Computed values

LiLaCdSb2 (Pmmm) | PBEsol | atomic volume: 25 Å^3/atom
SiGe (Cc) | LDA | atomic volume: 21 Å^3/atom
Nd2Mn3FeSi4 (P-4m2) | PBE | atomic volume: 16 Å^3/atom
Al2NP (P3m1), at 5 GPa | LDA | atomic volume: 14 Å^3/atom